hexagonal Pt₂ZrCaAs₂ (No. 194) was studied in DFT-r2SCAN, where its resistivity times mean free path along worst axis equals 25.7 ×10⁻¹⁶ Ω m². monoclinic Cr₂Al₄Zn₃O₁₂ (No. 12) was studied in r²SCAN+U shifted to the HSE06 gap, where its refractive index at long wavelengths equals 1.85, its electronic permittivity equals 3.42, its refractive index at 589 nm equals 1.87, its birefringence at long wavelengths equals 0.047, its birefringence at 589 nm equals 0.051 and its Abbe number equals 50.